Simulation summary

Crystal  Space group  System  Functional  Result
Mg2Rh3In  Cmmm  under uniaxial strain of -2.25% in the [100] direction  HSE12s  density of electronic states g(E) within roughly 0.2 eV on either side of the Fermi level 0.315 states/eV per atom; energy relative to the unstrained structure 4.662 meV per atom; σ_uniaxial (tensile > 0) -4.514 GPa
Cs2MnI5Br  I4mm  -  HSE03  density of electronic states g(E) within roughly 0.2 eV on either side of the Fermi level 0.182 states/eV per atom; spin polarization near the Fermi level 53.80 %; maximum local spin moment 3.953 Bohr magnetons
Al2Rh  Pmmm  using the Al2Cu cell parameters  DFT-r2SCAN  density of electronic states g(E) within roughly 0.2 eV on either side of the Fermi level 0.301 states/eV per atom; Drude ħω_p (rms average over x, y and z) 5.834 eV; product of resistivity and electron mean free path, averaged over directions 12.08 10⁻¹⁶ Ω m²
ScPd2Ag  P4/mmm  -  TM  density of electronic states g(E) within roughly 0.2 eV on either side of the Fermi level 0.304 states/eV per atom; ⟨v_F⟩ 2.748 10⁵ m/s